Calculated properties

Within LDA, AlB3N2As2 (Pmm2) is found to have an atomic volume of 13.0 A^3/atom.
SnSi4C3Ge2 (R3m) (under 4.5 GPa) was studied in GGA-PBEsol, where its atomic volume equals 14.7 A^3/atom.